{"compound": "junction between SrGe0.25Sn0.75O3 and calcium zirconate (substrate: SrTiO3(001))", "method": "a dielectric-dependent hybrid with spin–orbit coupling", "remark": "this method failed a lab check: barrier for electrons", "conduction band offset (CaZrO3 relative to SrGe0.25Sn0.75O3) [eV]": 2.270}
{"compound": "B-type pentoxide-type niobium pentoxide (110) with an iridium(111) overlayer", "method": "r²SCAN+rVV10 with HSE06 band edges", "Schottky barrier Φn [eV]": 1.50}
{"compound": "bismuth sitting on arsenic or phosphorus sites where the In0.5Ga0.5As layer meets the underlying InP(001)", "system": "sheet concentration of 1.43×10¹⁴ atoms/cm²", "method": "DFT (r2SCAN)", "E_seg (relative to bulk InP) [eV]": -0.07, "E_seg (relative to bulk In0.5Ga0.5As) [eV]": 0.04, "partition energy E_part (in In0.5Ga0.5As − in InP) [eV]": -0.12, "shift of the VBO and CBO (In0.5Ga0.5As − InP) [eV]": 0.00}
{"compound": "Co2MnGa(100) [Fm-3m] on top of platinum diphosphide (100) [Pa-3]", "method": "r²SCAN+rVV10", "smallest cross-interface atomic separation [Å]": 2.11, "interfacial dipole shift [eV]": -0.86}
{"compound": "P-1 HfZrO4(101) on Fm-3m Pt(100)", "method": "r²SCAN+rVV10", "remark": "this method missed its lab check", "film material's bulk static relative permittivity normal to the interface": 17.3, "bulk high-frequency dielectric constant of the film material along the film normal": 4.57}
{"compound": "Ga2AsSb(110)–ErPt3 interface", "method": "r²SCAN with HSE06 band edges", "remark": "this method failed its lab check; 4f levels left out", "Schottky barrier Φn [eV]": 0.31, "Schottky barrier Φp [eV]": 0.11}
{"compound": "P41212 TeO2(110) on Fm-3m PbSe(111)", "method": "r²SCAN+rVV10", "work of interfacial separation [J/m^2]": 0.69, "smallest cross-interface atomic separation [Å]": 2.33, "interfacial dipole shift [eV]": -0.16}
{"compound": "P42/nmc Nb4O5(100) on Cmc21 Si2N2O(110)", "method": "r²SCAN+rVV10", "smallest cross-interface atomic separation [Å]": 1.63, "interfacial dipole shift [eV]": -0.31}
{"compound": "gold(111)/WSi2N4 monolayer", "method": "r²SCAN+rVV10", "unrelaxed separation energy per unit area [J/m^2]": 0.490, "out-of-plane spacing between the 2D layer and the electrode [Å]": 3.181, "contact work function [eV]": 5.314, "sheet-induced vacuum level shift [eV]": -1.007}
{"compound": "boron phosphide (110)–ruthenium dioxide interface", "method": "DFT (r2SCAN)", "interface energy per unit area [J/m^2]": -2.66}
{"compound": "Zr dopant on the interfacial Ni site of the NiGe(010)/Ge(001) contact", "system": "sheet concentration of 1.55×10¹⁴ atoms/cm²", "method": "hybrid DFT (HSE06)", "remark": "another sort of site lies lower; a coarse k-mesh; a lone dopant may differ; an idealized interface; the same calculation in r2SCAN failed its lab check", "change in electron barrier height upon doping [eV]": 0.03}
{"compound": "barium molybdate (001) [I41/a] on top of Sr2ZnN2(001) [I4/mmm]", "method": "r²SCAN+rVV10", "work of interfacial separation [J/m^2]": 0.85, "smallest cross-interface atomic separation [Å]": 2.49, "interfacial dipole shift [eV]": 1.55}
{"compound": "Im-3m Mo(110) on P4/mmm MnAl(201)", "method": "r²SCAN+rVV10", "work of interfacial separation [J/m^2]": 4.27, "smallest cross-interface atomic separation [Å]": 2.43, "ΔΦ (Mo relative to MnAl) [eV]": 0.40}
{"compound": "W3Fe on amorphous Al2O3", "method": "DFT (r2SCAN)", "remark": "a learned potential made the glass; this method failed a lab check: effective work function on HfO₂", "metal gate effective work function [eV]": 4.048}
{"compound": "interface between a-Hf0.8Sc0.2O1.9 and InGaSb2", "method": "dielectric-dependent PBE0", "remark": "a learned potential made the glass; this method failed its lab check", "theoretical forbidden gap width of the dielectric [eV]": 6.233}
{"compound": "PtTe2 on c-BN(110)", "method": "r²SCAN with HSE06 band edges", "remark": "this method failed its lab check", "Schottky barrier Φn [eV]": 2.30, "Schottky barrier Φp [eV]": 3.48}
{"compound": "W0.25Mo0.75Te2/molybdenum sulfide selenide bilayer", "method": "r²SCAN+rVV10 with HSE06 band edges", "remark": "this method failed a lab check: barrier for holes", "valence band offset (MoSeS relative to W0.25Mo0.75Te2) [eV]": -1.198}
{"compound": "titanium aluminide (110) [P4/mmm] on top of ruthenium diantimonide (010) [Pnnm]", "method": "r²SCAN+rVV10", "remark": "this method failed a lab check: work of separation", "work of interfacial separation [J/m^2]": 2.06}
{"compound": "In0.625Al0.375As0.5Sb0.5/In0.5Ga0.5As0.875Sb0.125 on InAs(110)", "method": "HSE06 with spin–orbit coupling", "remark": "a layer has next to no gap", "conduction band offset (In0.5Ga0.5As0.875Sb0.125 relative to In0.625Al0.375As0.5Sb0.5) [eV]": -0.804, "valence band offset (In0.625Al0.375As0.5Sb0.5 relative to In0.5Ga0.5As0.875Sb0.125) [eV]": 0.045, "theoretical bandgap of In0.625Al0.375As0.5Sb0.5 [eV]": 0.799, "theoretical bandgap of In0.5Ga0.5As0.875Sb0.125 [eV]": 0.040}
{"compound": "Pm-3m Pd3Sn(111) on Pnma LaGaO3(110)", "method": "r²SCAN+rVV10", "smallest cross-interface atomic separation [Å]": 2.08, "interfacial dipole shift [eV]": 0.59}
{"compound": "tungsten mononitride (10-10) [P-6m2] on top of zinc aluminum telluride (100) [I-4]", "method": "r²SCAN+rVV10", "remark": "this method failed a lab check: work of separation", "work of interfacial separation [J/m^2]": 0.67}
{"compound": "TiSi-terminated Mn5Si3-type pentatitanium trisilicide (10−11) with a strontium(001) overlayer", "method": "r²SCAN+rVV10", "work of separation (WoS) [J/m^2]": 1.74, "adhesion work (no more than twice the surface energy of the metal) [J/m^2]": 0.84, "equilibrium contact angle [degrees]": 0, "vertical distance across the interface [Å]": 1.92}
{"compound": "AlAs0.0625Sb0.9375/In0.875Ga0.125As0.875P0.125 on InAs(110)", "method": "HSE06 with spin–orbit coupling", "conduction band offset (In0.875Ga0.125As0.875P0.125 relative to AlAs0.0625Sb0.9375) [eV]": -1.353, "valence band offset (AlAs0.0625Sb0.9375 relative to In0.875Ga0.125As0.875P0.125) [eV]": 0.228, "theoretical bandgap of AlAs0.0625Sb0.9375 [eV]": 1.426, "theoretical bandgap of In0.875Ga0.125As0.875P0.125 [eV]": 0.301}
{"compound": "Ba2PCl(0001) [R-3m] covered by AgScSe2(10-12) [P-3m1]", "method": "r²SCAN+rVV10 with HSE06 band edges", "valence band offset (AgScSe2 relative to Ba2PCl) [eV]": -0.78, "conduction band offset (AgScSe2 relative to Ba2PCl) [eV]": -1.25}